Computed values

## BaSr2AlO4F in I4/mcm, F vacancy
r²SCAN with HSE06 band edges results
transition level above valence band (+1/0): 3.20 eV
transition level below conduction band (+1/0): 2.92 eV
transition level above valence band (0/-1): 4.77 eV
transition level below conduction band (0/-1): 1.35 eV

## PdSe2O5 in C2/c, Cl on O's site, site 8f at 0.13 0.23 0.13
r²SCAN+rVV10 with HSE06 band edges results
transition level above valence band (+1/0): 1.76 eV
transition level below conduction band (+1/0): 1.09 eV
transition level above valence band (0/-1): 2.27 eV
transition level below conduction band (0/-1): 0.58 eV

## CuCdGaS3 in Cm, Ga vacancy
r²SCAN with HSE06 band edges results
remark: further charges may be stable
transition level above valence band (-2/-3): 1.40 eV
transition level below conduction band (-2/-3): 0.01 eV

## monoclinic Bi<sub>2</sub>SO<sub>10</sub>Te<sub>2</sub> in C2/c, C<sub>O</sub>, crystallographic site 8f, atomic coordinates (0.2, 0.39, 0.01)
DFT-HSE06 results
transition level above valence band (+4/+3): 2.13 eV
transition level below conduction band (+4/+3): 2.81 eV
transition level above valence band (+3/+2): 2.22 eV
transition level below conduction band (+3/+2): 2.72 eV
transition level above valence band (+2/-2): 2.86 eV
transition level below conduction band (+2/-2): 2.08 eV

## Zn2TeSe in P-4m2, Li on Zn's site
r²SCAN+rVV10 with HSE06 band edges results
transition level above valence band (0/-1): 0.07 eV
transition level below conduction band (0/-1): 1.91 eV

## I-WCu<sub>2</sub>S<sub>4</sub> in I-42m, V<sub>W</sub>
DFT-HSE06 results
transition level above valence band (0/-1): 2.02 eV
transition level below conduction band (0/-1): 0.31 eV
transition level above valence band (-1/-2): 2.28 eV
transition level below conduction band (-1/-2): 0.05 eV

## monoclinic HfO<sub>2</sub> in P2<sub>1</sub>/c, Sc<sub>Hf</sub>–Y<sub>Hf</sub>
PBE0 results
remark: the host may rearrange around Sc_Hf–Y_Hf(+1)
transition level above valence band (+1/0): 0.78 eV

## triclinic Cu<sub>3</sub>Ag<sub>3</sub>P<sub>2</sub>S<sub>8</sub> in P1, Sr<sub>Ag</sub>, 1a (0, 0, 0)
r²SCAN with HSE06 band edges results
remark: further charges may be stable
transition level above valence band (+1/-1): 1.74 eV
transition level below conduction band (+1/-1): 0.59 eV

## rhombohedral HoAl<sub>3</sub>B<sub>4</sub>O<sub>12</sub> in R32, H<sub>i</sub>
DFT-HSE06 results
remark: further charges may be stable; 4f levels left out
transition level above valence band (+1/-1): 4.56 eV
transition level below conduction band (+1/-1): 2.97 eV

## tetragonal InCuSiS<sub>4</sub> in I-4, V<sub>Cu</sub>
r²SCAN with HSE06 band edges results
remark: further charges may be stable
transition level above valence band (0/-1): 0.43 eV
transition level below conduction band (0/-1): 2.29 eV

## orthorhombic Mg<sub>5</sub>B<sub>3</sub>O<sub>9</sub>F in Pnma, F<sub>i</sub>
r²SCAN with HSE06 band edges results
transition level above valence band (+1/0): 0.34 eV
transition level below conduction band (+1/0): 6.93 eV
transition level above valence band (0/-1): 2.00 eV
transition level below conduction band (0/-1): 5.26 eV

## KCu3Te2 in C2/m, Sb on Te's site, site 4i at 0.2 0 0.7
DFT-HSE06 results
transition level above valence band (0/-1): 0.03 eV
transition level below conduction band (0/-1): 1.33 eV